[r2SCAN+rVV10//rev-vdW-DF2] formation of SiH2N(CH3)2* and H* from SiH3N(CH3)2* on the Co/Si-terminated CoSi(100) slab with N(CH3)2 preadsorbed at a surface density of 3.4 nm⁻², 1.17 nm² cell (remark: the same calculation in rev-vdW-DF2 missed its lab check on clean surfaces' barriers; the layer rearranges into a higher form than its reference, and a lower one may exist; the slab's lower magnetic state isn't used): saddle-point energy with respect to the gaseous reactant = -1.43 eV, difference in gas-referenced transition-state energy between the covered and clean surfaces (covered − clean) = 0.82 eV
[PBEsol on HSE06 geometries] 2H-AlN, substitutional Na impurity at the Al site (NaAl), charge 0, spin 1, about Cs symmetry, nucleus: N with 3 Al at 1.82 to 1.84 Å and 1 Na at 2.20 Å, 3.55 Å from the atom with the most spin: ¹⁴N isotropic hyperfine coupling constant = 1.42 MHz, dipolar hyperfine coupling T of ¹⁴N (A∥ = A_iso + 2T) = 3.28 MHz, ¹⁴N quadrupole coupling constant e²qQ/h = -0.35 MHz, Voronoi atomic spin population ρ = 0.145 electrons
[BEEF-vdW on rev-vdW-DF2 geometries] pristine Pt(111), ordered monolayer of the phosphonic acid C4H11O3P (R-PO(OH)2 → RPO3* + H2, R = butyl) (remark: this kind of calculation missed its lab check): optimal packing density among 3.75, 4.28 and 5 (lowest energy per molecule) = 3.75 molecules/nm²
[ωB97M-V/C-PCM//B3LYP-D4] OH⁻ attack on a Si(OH)2F-GeH3 cluster representing SiGe with Si–Ge bond rupture in aqueous medium, 3 further explicit waters, etchant at 1 mol/L, associative path (remark: this method missed its lab check; the change with temperature is unreliable; ωB97M-V's barriers for Ge and SiGe are far above those from measured etch rates): base-10 logarithm of the per-bond Eyring rate in s⁻¹ at 80 °C and an etchant concentration of 1 mol L⁻¹ = 6.4
[r²SCAN] N vacancy close to the GaN(1-100)/Si3N4 interface, 6.3 Å into the GaN from interface 2, at a site bonded to 4 Ga (remark: one site in one model; the same calculation in HSE06 missed its lab check): E_t − E_v (+1/0), GaN = 2.35 eV
[r²SCAN] InP [No. 216], ordered substitutional alloy with Te occupying 1/8 of the P sites, neutral In8P7Te cell of symmetry F-43m, in tension along [111], other stresses relaxed: length of the most stretched In–P bond at 12.5% tensile strain = 2.867 Å, length of the most stretched In–P bond at 15% tensile strain = 2.975 Å, length of the most stretched In–P bond at 16.7% tensile strain = 3.089 Å, length of the most stretched In–P bond at 17.5% tensile strain = 3.134 Å, length of the most stretched In–P bond at 18.8% tensile strain = 3.246 Å, length of the most stretched In–P bond at 20% tensile strain = 3.406 Å
[r2SCAN on HSE06 geometries] alpha-quartz SiO2 [No. 154], K–C defect pair (K_i–C_O), charge +1, spin 1, about C1 symmetry, nucleus: O with 2 Si at 1.62 to 1.63 Å and 1 K at 3.21 Å, 2.74 Å from the atom with the most spin (remark: in a test radical the isotropic part was over 25% off the all-electron value): ¹⁷O isotropic hyperfine coupling constant = -13.8 MHz, ¹⁷O dipolar hyperfine coupling T (A∥ = a_iso + 2T) = -1.84 MHz
[PBE0-D3(BJ)//ωB97X-D3(BJ)] Ir(PF3)4 + HCl abstraction channel of the gas-phase Cl + IrH(PF3)4 reaction (remark: the same calculation in ωB97M-V missed its lab check on transition metals' reaction enthalpies; strong spin-orbit coupling is left out): molar reaction enthalpy Δ_rH at T = 298 K = -87.9 kJ/mol
[r2SCAN+rVV10] ZnF2(101), reaction Zn* + 2 F* + Hacac(g) → Zn vacancy + ZnF(acac)(g) + HF(g) at a top Zn atom (originally bonded to 5 F), 1.32 nm² cell (remark: this method missed its lab check on which materials etch): overall reaction energy per removed atom = 3.18 eV
[optB88-vdW on rev-vdW-DF2 geometries] hydroxylated wurtzite ZnO(0001), with 5.6 bridging OH per nm², ordered monolayer of the aminosilane C10H17NSi (O-H* + R-SiMe2(NMe2) → O-SiMe2R* + HNMe2, R = phenyl) (remark: not checked against measurements; the polar slab has an unscreened field; a small difference, which magnifies errors; at one density or more, includes a rearrangement of the surface): energy change per molecule added on taking the packing density from 2.22 to 2.77 per nm² (negative if energy is released) = -0.9 eV
[RPBE//r2SCAN+rVV10] β-Si3N4(0001) (NH2: 6.0 nm⁻², NH: 6.0 nm⁻²), etch step (*N)2(*NH)Ge(NH2) + HF(g) + H2O(g) → (*N)2(*NH)GeF + H2O(g) + NH3(g) (HF replacing NH2, with H2O as the proton's relay; Ge in place of the reacting Si atom), 1.50 nm² cell (remark: r2SCAN+rVV10 missed its lab check on barriers): ΔE‡ relative to the adsorbed reactants = 1.01 eV
[r2SCAN ΔSCF on HSE06 geometries] SiO2/4H-SiC (polar faces), Si atom (bonded to 1 N at 1.78 Å and 3 C at 1.91 to 1.94 Å; bonded to the added N; 1.3 Å into the 4H-SiC from the interface at the C face (000-1) of 4H-SiC) at a C dangling bond (backed by three Si) with N in place of the C (charge 0; 0.9 Å into the 4H-SiC from the interface at the C face (000-1) of 4H-SiC) in a stack (remark: atoms' shifts narrowly missed their lab check; one small model of the interface; the frozen core made Si's shifts 12% too large in test molecules): ΔBE (Si 2p, same atom, with defect minus without) = 0.46 eV